Simulation summary

According to DFT (r2SCAN), a strontium hexafluorogermanate(01-12) slab (R-3) (terminated by F over 2 F) has a surface energy σ of 0.3 J/m2.
According to DFT (r2SCAN), a MgBe$_{2}$N$_{2}$(0001) slab (P-3m1) (terminated by Be over N) has a surface energy σ of 1.5 J/m2.
According to r2SCAN+rVV10, a GeSbTe$_{3}$(10-17) slab (R-3) (terminated by a half layer of Te over Te (out of SbTe), Ge, Sb (out of SbTe), Te, a half layer of Te and Te) has a surface energy σ of 0.3 J/m2.
According to DFT (r2SCAN), a Ba$_{10}$Al$_{3}$Ge$_{7}$(10-11) slab (P6$_{3}$/mcm) (terminated by Ba over AlGe and Ba) has a surface energy σ of 0.7 J/m2.